Computed values

[PBEsol on HSE06 geometries] wurtzite GaN (P63mc), interstitial Pt, charge +3, spin 1/2, about C1 symmetry, nucleus: Ga with 4 N at 1.93 to 1.98 Å, 4.32 Å from the atom with the most spin (remark: this charge is never the stable one; the isotropic part lacks core polarization): ⁶⁹Ga isotropic hyperfine coupling = 109 MHz, dipolar hyperfine coupling T(⁶⁹Ga) (A∥ = A_iso + 2T) = 16.3 MHz
[DFT (r2SCAN)] amorphous In-Ga-Zn-O (In:Ga:Zn = 10:1:1), O atom (bonded to 4 In at 2.12 to 2.49 Å), non-defective cell, melt-quench realization 6 (remark: such values missed their lab check; a learned potential made the glass): ¹⁷O quadrupole coupling C_Q (eQV_zz/h) = -3.31 MHz, quadrupolar asymmetry = 0.41
[r²SCAN on HSE06 geometries] wurtzite AlN (P63mc), Ir on Al's site, charge 0, spin 1, about C3v symmetry, nucleus: N with 4 Al at 1.87 to 1.90 Å, 4.79 Å from the atom with the most spin, mean of 6 alike (remark: in a test radical the isotropic part was over 25% off the all-electron value): isotropic ¹⁴N hfcc = 1.52 MHz, ¹⁴N dipolar HFCC A_dip (A∥ = A_iso + 2A_dip) = 0.33 MHz
[harmonic transition-state theory on rev-vdW-DF2] the reaction Rh(Me-amd)(CO)2* → Rh(CH3NC(CH3)NCH2)(CO)2* + H* on Rh(111) precovered with 10.2 Si per nm², 1.57 nm² cell, Me-amd: N,N'-dimethylacetamidinate (remark: this method missed its lab check on clean surfaces' barriers; may be too fast, as any rise to the separated fragments isn't counted): log₁₀ of the surface reaction probability per collision from the gas phase at 300 °C = 0.0